DFT results

We ran DFT-PBEsol on Rb₂PdP₂(100) surface (space group Cmcm) (9.7 Å thin film) and found that its surface energy γ is 0.40 J m⁻².
When LaAu₂AgAl₂(101̄0) surface (space group P3̄m1) (11.5 Å thin film) is calculated with rev-vdW-DF2 (remark: doubtful: it includes the strain energy of another functional's geometry), the surface energy γ is 1.41 J m⁻².
We ran DFT-PBEsol on CrIrCo₂(010) surface (space group Cmcm) (8.8 Å thin film) (remark: doubtful) and found that its surface energy γ is 3.42 J m⁻².
We ran vdW-DF3-opt2 on Hf₂Mo₃Si₄(010) surface (space group P2₁/c) (10.0 Å thin film) (remark: doubtful: it includes the strain energy of another functional's geometry) and found that its surface energy γ is 2.51 J m⁻².